Formula; Case; Functional; Remark; Shift on doping of the lowest level into which the valence band edge splits [eV]; Spectral weight of the lowest level into which the valence band edge splits [%]; Shift on doping of the second-lowest level into which the valence band edge splits [eV]; Spectral weight of the second-lowest level into which the valence band edge splits [%]
SiGe:Mg (F-43m, [Mg] = 1.5×10²¹ cm⁻³, 6.25% of the Si sublattice); ordered alloy, periodically repeated neutral dopants, lattice constants fixed at the undoped r2SCAN values, no SOC; LAK on r²SCAN geometries; not checked against measurements; -0.706; 24; 0.455; 73